Calculations on Zn on Si's site next to interstitial Co in diamond cubic Si (space group Fd-3m) (charge -1, spin 1, about C3v symmetry, nucleus: Si with 3 Si at 2.34 Å, 1 Zn at 2.43 Å and 1 Co at 2.65 Å, 2.65 Å from the atom with the most spin, mean of 3 alike) with r2SCAN on HSE06 geometries (remark: the isotropic part lacks core polarization) yield an A_iso(²⁹Si) of -28.2 MHz and a ²⁹Si dipolar hyperfine coupling T (A∥ = a_iso + 2T) of -2.37 MHz.
With hybrid DFT (HSE06), we obtain for interstitial H near the Al2O3/Al0.25Ga0.75N(0001) interface (4.8 Å into the amorphous Al2O3 from interface 1, the Ga face, (0001), of Al0.25Ga0.75N against Al2O3, bonded to 1 O at charge +1, bonded to 1 Al at charge -1) (remark: one site in one model; the H stays a proton, with its electrons on the stack's own atoms; this method missed its lab check) an A_iso(27Al) of the atom with the highest spin population, q = 0 of 387.8 MHz.
Calculations on CrSi2 (space group P6222) (C40 structure, in tension along [10-10], other stresses relaxed) with HSE06 on r2SCAN geometries (remark: on a coarse k-mesh that may miss the band edges) yield an Eg at σ_max(r2SCAN) of 0.78 eV.
With PBEsol on r2SCAN geometries, we obtain for Re on Ta's site in amorphous Ru37Ta37N26 (mean over sites) (remark: not checked against measurements; a learned potential made the glass; only 2 sites gave a value) a substitution energy relative to bulk Re and bulk Ta of 1.90 eV.
With DFT (r2SCAN), we obtain for Mo substituting for Ru at the coincidence interface of RuAl(110) with Ta-terminated WC-type TaN(0001) (substituting on the most compressed Ru site, one solute atom per 1.51 nm², matched at 6:10 surface cells, rotated by 24.7°, TaN strained by 1.6% and -0.5%) (remark: not checked against measurements; an idealized interface, with no sites tried inside the TaN) a segregation energy relative to a substitutional site in bulk RuAl (negative = favorable segregation) of 0.33 eV.
With DFT (r2SCAN), we obtain for an O atom (bonded to 1 In and 2 Zn; 3.77 Å from the defect) at interstitial H (charge +1; as a hydroxyl; nearest metals Zn at 2.4 Å, Zn at 2.5 Å, Zn at 2.5 Å, Zn at 2.6 Å and In at 2.7 Å) in indium zinc oxide (amorphous, 1 In per 5 Zn) (remark: such values missed their lab check; a learned potential made the glass; the sign means little, as η is near 1) a ¹⁷O QCC (C_Q) of 3.43 MHz and an electric-field-gradient (EFG) asymmetry η of 0.99.
With ωB97X-D3(BJ), we obtain for the gas-phase abstraction NbH3Cp2 + CH3 → NbH2Cp2 + CH4 a ΔS‡(298 K, 1 bar) relative to separated reactants on the doublet surface of -124.6 J/(mol K) and a ΔZPVE from the separated reactants to the doublet TS of 3.5 kJ mol⁻¹.
With DFT (r2SCAN), we obtain for a Zn atom (neighbours O at 1.95, 1.97, 1.97, 2.12 and 2.37 Å; nearest metal Zn at 2.69 Å; 4.79 Å from the defect) at an O vacancy holding one H (charge 0; as H on metal; the missing O was bonded to 1 Ga and 2 Zn; nearest metals Zn at 1.2 Å, Ga at 1.7 Å, Zn at 2.5 Å, Zn at 3.3 Å and Ga at 3.4 Å) in amorphous Ga-Zn oxide (Ga:Zn = 1:2) (remark: not checked against measurements; a learned potential made the glass; it may ionize in a larger cell; the isotropic part lacks core polarization; this form is never the stable one in HSE06) an isotropic value of the ⁶⁷Zn hyperfine A tensor of 18.9 MHz, a principal ⁶⁷Zn HFCC (smallest in magnitude) of 17.8 MHz, a principal ⁶⁷Zn HFCC (middle in magnitude) of 18.1 MHz and a largest-magnitude principal value of the ⁶⁷Zn hyperfine tensor of 20.8 MHz.
Calculations on a single Al adatom on Ni(100) with transition-state theory on r2SCAN+rVV10 with RPBE's prefactor (remark: this method missed its lab check on barriers) yield a hopping rate per path in the easiest direction at 25 °C of 24 s⁻¹, a hopping rate per path in the easiest direction at 100 °C of 4900 s⁻¹, a hopping rate per path in the easiest direction at 250 °C of 2.1e+06 s⁻¹ and a hopping rate per path in the easiest direction at 400 °C of 5.9e+07 s⁻¹.
With PBEsol at r2SCAN's lattice, we obtain for a pair made of silicon incorporated on the aluminum sublattice and tellurium incorporated on the arsenic sublattice in zinc-blende AlAs (space group F-43m) (charge 0, C3v symmetry, local vibrational mode: the 3rd highest of 3, in a phonon gap) (remark: its lab check passed, but had no case like this) a harmonic frequency calculated in the 64-atom host supercell with one k-point of 238 cm⁻¹.
With ωB97M-V/SMD//B3LYP-D4, we obtain for the aqueous cleavage of the Si-O bond of SiF3-OSi(OH)3 (a cluster model of SiO2) by acid hydrolysis with H3O⁺ (2 further explicit waters, etchant at 1 mol/L, associative path) (remark: this method missed its lab check; the change with temperature is unreliable; probably too high, as the hydronium must stay beside the bond) an effective activation Gibbs energy at 80 °C (maximum rise above the lowest preceding minimum, reactants included) of 82.2 kJ mol⁻¹, a log10 of the Eyring rate constant per bond (s⁻¹) at 80 °C and 1 M etchant of 0.7, an effective activation Gibbs energy at 160 °C (maximum rise above the lowest preceding minimum, reactants included) of 99.0 kJ mol⁻¹ and a log10 of the Eyring rate constant per bond (s⁻¹) at 160 °C and 1 M etchant of 1.0.
With optB88-vdW on rev-vdW-DF2 geometries, we obtain for an ordered monolayer of the thiol C12H10S (R-SH → RS* + ½ H2, R = biphenyl-4-yl) on pristine Ta(110) (remark: this kind of calculation missed its lab check; at one density or more, a packing with broken molecules is lower, so the layer may not last) a coverage Γ of lowest E per molecule (tested at 3.72, 4.35 and 5.21) of 4.35 molecules/nm².
Calculations on the etch reaction LaCl3(s) + H2O(g) → LaCl2(OH)(g) + HCl(g) of bulk solid phase of LaCl3 (space group P63/m) with r2SCAN+rVV10 yield an overall reaction energy per atom removed of 4.03 eV.
Calculations on the surface step H2O2* + Cl* → OOH* + HCl* on an Ir(111) slab carrying 7.8 preadsorbed Cl atoms per nm² (1.03 nm² cell) with rev-vdW-DF2 (remark: this method missed its lab check on clean surfaces' barriers; the layer rearranges into a higher form than its reference, and a lower one may exist; the barrier may be too high, as the path starts above the reactants' lowest state; the saddle has no imaginary mode on a rigid slab; the search may have missed a lower arrangement of the layer; the saddle is mainly another motion than the bond's breaking; a reactant or product has no intact minimum) yield an E_act vs. separately adsorbed reactants of 1.12 eV.
Calculations on Mg on Sc's site next to a vacancy of O in cubic Sc2O3 (space group Ia-3) (charge -1, on the Sc site with 6 O at 2.12 Å) with DFT (r2SCAN) (remark: such values missed their lab check, which had only other elements) yield an initial-state Sc 2p core-level shift (CLS) in binding energy vs. pristine bulk, mean over 2 atoms 2.5 Å from the defect centre of -0.64 eV, a Sc 2p XPS binding energy shift from the pristine host (initial-state approximation, one atom 2.8 Å away from the defect center) of -0.35 eV, a Sc 2p XPS binding energy shift from the pristine host (initial-state approximation, one atom 3.5 Å away from the defect center) of -0.30 eV, a Sc 2p XPS binding energy shift from the pristine host (initial-state approximation, one atom 4.0 Å away from the defect center) of -0.32 eV and a Sc 2p XPS binding energy shift from the pristine host (initial-state approximation, one atom 4.1 Å away from the defect center) of -0.32 eV.
With LAK on r2SCAN geometries, we obtain for an O atom (bonded to 1 In and 2 Ga; 2.53 Å from the defect) at an O vacancy holding one H (charge -1; as H on metal; the missing O was bonded to 1 In and 2 Ga; nearest metals Ga at 1.9 Å, Ga at 1.9 Å, Zn at 3.0 Å, Ga at 3.1 Å and Ga at 3.2 Å) in amorphous In-Ga-Zn oxide (In:Ga:Zn = 1:2:1) (remark: such values missed their lab check; a learned potential made the glass; it may ionize in a larger cell; metals trap two of the electrons, and in HSE06 such forms are almost never as stable as charge +1; includes a lasting rearrangement of the glass) a ¹⁷O QCC (C_Q) of 4.71 MHz.
With DFT (PBEsol), we obtain for rock salt AlN with Be on 16.7% of the cation sites and Zr on 16.7% of the cation sites (stress-free, one quasi-random Al32Be8Zr8N48 cell) (remark: not checked against measurements) an a-axis lattice constant of 4.158 Å.
Calculations on deposition of solid W from gaseous WF6 and HCHO by WF6 + 3 HCHO → W + 3 CO + 6 HF, with all other species gaseous with optB88-vdW//rev-vdW-DF2 (remark: this method missed its lab check, putting depositions too far uphill) yield a reaction energy from total electronic energies of 4.34 eV, a ΔG at 200 °C with each gas at 1 bar of 0.83 eV, a ΔG at 300 °C with each gas at 1 bar of 0.14 eV and a ΔG at 400 °C with each gas at 1 bar of -0.56 eV.
With LC-ωPBE-D3(BJ)/SMD//B3LYP-D4, we obtain for aqueous-phase rupture of the Si-H bond of Si(OSiH3)(SiH3)2-H (Si native oxide cluster) by HF2⁻ accompanied by NH4⁺ (3 further explicit waters, etchant at 1 mol/L, its parts already together, associative path) (remark: this method missed its lab check; the change with temperature is unreliable) a decadic logarithm of the Eyring–Polanyi rate per bond in s⁻¹ at 80 °C with the pre-formed etchant complex at 1 mol dm⁻³ of 1.3.
Calculations on a germanium dangling bond back-bonded to three germanium atoms near the interface of HfO2 with Ge(001) (0.7 Å into the Ge from interface 2, the lower (001) face of Ge against HfO2, total charge 0, reaction: Ge-H + H2O → Ge-OH + H2) with HISS (remark: one path at one site in one model; may include a change elsewhere in the stack; not checked against measurements) yield a forward energy barrier of 1.74 eV, an energy of the transition state relative to the final state of 1.74 eV and an EFS − EIS of -0.01 eV.
Calculations on Pd on Ge's site in diamond-cubic Ge (space group Fd-3m) (in its lowest form at each charge) with hybrid DFT (HSE06) (remark: the spin is unsure) yield a ΔEf (q = 0) at a hydrostatic volume change ΔV/V0 = -1.5% of -14 meV, a ΔEf (q = 0) at a hydrostatic volume change ΔV/V0 = +1.5% of 12 meV, a ΔEf at -2% biaxial strain in the (001) plane, lowest-energy defect orientation, q = 0 of -361 meV, a ΔEf at +2% biaxial strain in the (001) plane, lowest-energy defect orientation, q = 0 of -130 meV, a formation energy at -1% strain under [110] uniaxial stress relative to the unstrained crystal, charge state 0, energetically most favourable orientation of -81 meV and a formation energy at +1% strain under [110] uniaxial stress relative to the unstrained crystal, charge state 0, energetically most favourable orientation of -63 meV.
Calculations on Sr on Al's site in Al4Sb3As (space group P-43m) (an ordered alloy, in the growth that favours it most, with chemical potentials relative to the elements of -2.3 eV for Sr and -0.42 eV for Al) with r2SCAN+rVV10 with HSE06 band edges (remark: not converged with the cell's size; not checked against measurements) yield a defect formation energy at the valence band maximum (q = +1) of 2.60 eV, a defect formation energy at the valence band maximum (q = 0) of 2.56 eV, a defect formation energy at the valence band maximum (q = -1) of 3.12 eV and a formation energy ΔEf with the Fermi level at the center of the bandgap of 2.40 eV.
With DD-PBE0 on HSE06 geometries, we obtain for a pair made of boron incorporated on the gallium sublattice and zinc incorporated on the gallium sublattice in wurtzite GaN (charge 0, spin 1/2, about C1 symmetry, nucleus: Ga with 4 N at 1.94 to 1.96 Å, 3.5 Å from the atom with the most spin) (remark: the isotropic part lacks core polarization) a ⁶⁹Ga isotropic hyperfine coupling of -10.5 MHz and a Ga-69 dipolar hyperfine constant A_dip (A∥ = A_iso + 2A_dip) of 0.48 MHz.
Calculations on inward diffusion of N at the Sc-terminated ScSi(010) surface (axes c < a < b, the most weakly bound atom of an adsorbed layer of 10.3 N atoms/nm² (6 per cell), with the others left on the surface, from its most stable site on the surface to that up to 2.15 Å deep) with RPBE on rescaled rev-vdW-DF2 geometries (remark: not checked against measurements) yield an overall energy barrier without zero-point correction of 1.57 eV.
Calculations on the band of the symmetric Al-N stretch of N bonded to two Al and two C (mixed with the motion of the slab's own bonds; one mode per cell) at the reacting site after the step SiMe3* → SiMe2* + Me* (earlier: SiMe3(NMe2) dissociates at its bond to NMe2) on bare Al(111) surface (1.1 nm² cell) with rev-vdW-DF2 (remark: such values missed their lab check in r2SCAN+rVV10; the product may have lower forms) yield a harmonic normal-mode frequency of 333 cm⁻¹.
Calculations on lead incorporated on the hafnium sublattice in baddeleyite-type HfO2 (charge +1, spin 1/2, about C1 symmetry, nucleus: O with 2 Hf at 2.14 to 2.17 Å and 1 Pb at 2.35 Å, with the most spin) with r2SCAN on HSE06 geometries (remark: in a test radical the isotropic part was over 25% off the all-electron value) yield an isotropic hyperfine parameter a for ¹⁷O of -70.2 MHz and a ¹⁷O dipolar hyperfine coupling T (A∥ = a_iso + 2T) of -90.8 MHz.
With DFT (r2SCAN), we obtain for migration of the gold interstitial in Ta4N3 (space group I4/mmm) (vacancy-ordered rock-salt structure) a QTAIM charge of Au in the ground-state configuration of -1.26 e, a magnetic moment of Au in the lowest-energy state of 0 Bohr magnetons, a ΔV_rel (ground state) of 18.9 Å3, a minimum Au-Ta distance in the ground state of 2.44 Å and a minimum Au-N distance in the ground state of 3.07 Å.
Calculations on the ligand transfer O* + TiF4 → O-TiF3* + F*, which hands F to a top Zn atom (originally bonded to 3 O) on bare wurtzite ZnO(10-10) (1.34 nm² cell) with RPBE//r2SCAN+rVV10 (remark: not checked against measurements; a higher saddle may lie on the way; includes a rearrangement of the surface; the ligand ends on another atom; the saddle may be that of another motion) yield an activation barrier in the reverse direction of 0.88 eV.
Calculations on vacancy-mediated migration of sodium in Mo2C (space group Pbcn) (on Mo's site, paired with a vacancy of Mo, axes a < c < b) with optB86b-vdW on r2SCAN geometries (remark: not checked against measurements; activation energies built on it missed their lab check) yield a diffusion barrier along [20-1] of 3.46 eV, an upper bound on the migration barrier for three-dimensional diffusion of 3.47 eV and a highest transition-state energy among the impurity hops, referenced to the ground-state impurity–vacancy complex of 3.35 eV.
Calculations on a free-standing (-111) slab of monoclinic (P21/c) ZrO2 with 6 cation layers (bare, doped with 1 Y for Zr and 1 interstitial H per 44 Å² cell, dopants in the middle layers) with one-shot HSE06 on r2SCAN+rVV10 orbitals and geometries (remark: not checked against measurements; the k-mesh can miss a band edge) yield an IE (higher-E_vac face) of 7.59 eV, an ionization energy (IE) on the side with the lower vacuum energy of 7.45 eV, an electron affinity Eea of the termination with the higher vacuum energy of 2.50 eV, an electron affinity of the surface with the lower vacuum level of 2.36 eV and a theoretical VBM–CBM gap (counting any surface states) of 5.09 eV.
With DFT (r2SCAN), we obtain for interstitial H in AlSb (space group F-43m) (charge +1) (remark: rough, as an atom is too loosely held to be harmonic) a minimum principal value of the onsite force-constant tensor Φii of the hydrogen atom of 0.4 eV/Å², an intermediate principal on-site spring constant k_mid of hydrogen of 0.4 eV/Å² and an on-site spring constant k_max of hydrogen in the direction of greatest stiffness of 12.3 eV/Å².
Calculations on Li-for-Zr substitution in amorphous Ni50Zr50 (mean over sites) with DFT (r2SCAN) (remark: not checked against measurements; a learned potential made the glass; only 2 sites gave a value) yield a substitution energy relative to bulk Li and bulk Zr of 0.77 eV.